compound, space group, theory, unscreened plasma frequency [eV], root-mean-square Fermi velocity [×10⁵ m/s], interconnect figure of merit ρλ [×10⁻¹⁶ Ω m²], minimum plasma frequency [eV], largest intraband plasma frequency [eV], electrical resistivity times electron mean free path (ρ·λ) for transport along the best axis [×10⁻¹⁶ Ω m²]
AgCuMnCl6, C2/c, r2SCAN+U, 0.57, 1.70, 282, 0.25, 0.80, 157